DFT results

At the rev-vdW-DF2 level, SiFI3 adsorbed on Si-terminated Mo3Si(110) (remark: some starts fell apart, so it may be short-lived) shows a shortest bond from adsorbate Si to surface Si of 2.46 Å, a shortest bond from adsorbate I to surface Mo of 2.87 Å, a F-Si bond length within the adsorbate of 1.62 Å and a longest Si-I bond length within the adsorbate of 2.74 Å.